Simulation summary

Crystal; System; Functional; Remark; log10 of the reaction rate per free site in s⁻¹ from the gas phase at 1 Torr and 250 °C; log10 of the reaction rate per free site in s⁻¹ from the gas phase at 1 Torr and 600 °C; Decadic logarithm of the barrier-crossing rate constant in s⁻¹ from the adsorbed state at 25 °C; Decadic logarithm of the barrier-crossing rate constant in s⁻¹ from the adsorbed state at 250 °C; Decadic logarithm of the barrier-crossing rate constant in s⁻¹ from the adsorbed state at 600 °C
a-SiO2 slab carrying 1.4 free OH per nm² of surface; "etch step (*O)Si(OH)3 + H2O(g) → *OH + Si(OH)4(g) (H2O breaking the last Si-O back bond; once the site has reacted with 2 H2O), initial d(Si-O) = 1.62, 1.63, 1.63, 1.64 Å at the reacting Si, 1.64 Å bond broken, cell area 1.45 nm²"; transition-state theory on rev-vdW-DF2//r2SCAN+rVV10; "r2SCAN+rVV10 missed its lab check on barriers; a higher saddle may lie on the way; one patch of a glass that a learned potential made; one site of one small amorphous model; the barrier may be largely the molecule's release from another site; the products lie above the transition state; the surface is metastable, as it has a lower form"; -4.6; -2.1; -15.5; -3.1; 3.5